Crystal  Symmetry  System  Method  Result
MnCoP  P-62m, no. 189  keeping the MnRhP lattice  GGA-PBEsol  mean density of states in a window of roughly ±0.2 eV centred on EF 0.584 states/eV per atom; spin polarisation in the vicinity of the Fermi level -61.42 %; GH 63.77 GPa; Young's modulus (Voigt–Reuss–Hill average) 152.6 GPa; second-order elastic constant C11 172.9 GPa; second-order elastic constant C12 39.20 GPa
NiAgCu2  P2/m, no. 10  biaxially strained by -1% in the (100) plane  r²SCAN  longest Ni bond length in the first coordination shell 2.641 Å; strain along the (100) plane normal 0.787 %
ZrGa  Cmcm, no. 63  -  HSE  formation enthalpy -0.73 eV per atom
Mg3Rh4Ga  P4/mmm  -  MACE-MPA-0 (machine-learned potential)  bulk modulus B 122 GPa
Sr2ZrTiO6  Fm-3m, no. 225  -  r²SCAN+rVV10  atomic volume 13.0 Å³/atom
B20 CrGe  P213  +1.5% uniaxial strain along [111]  SevenNet-l3i5 (machine-learned potential)  atomic volume 13.7 Å³/atom
Ba2Bi2O5  P21/c  at 3 GPa  r²SCAN  longest O bond length in the first coordination shell 2.257 Å; relative change in volume ΔV/V0 -5.464 %
MgAsP  C222, no. 21  under +2.25% shear between [001] and [010]  vdW-DF-cx  strain energy Es 0.977 meV per atom; shear stress τ 0.582 GPa